DFT results

| crystal | symmetry | case | functional | remark | result |
|---|---|---|---|---|---|
| ZrSe3 (zirconium triselenide) | P21/m, monoclinic | Sb substituting for Se, Wyck. 2e, frac. coords [0.61, 0.25, 0.83] | r2SCAN+rVV10 with HSE06 band edges | - | full width at half maximum of the emission band at 300 K for hole capture at charge -1 0.23 eV |
| hexagonal lanthanum(III) oxide | - | interstitial Al (Al(i)) diffusion, +1 charge state | RPA+ on r2SCAN's orbitals | The lowest form's or the saddle's largest moves, in the smaller cell and then in HSE06, add up to over 0.8 Å, so HSE06's value is less sure; this method missed its lab check | energy barrier for diffusion within the (0 0 1) plane 1.02 eV |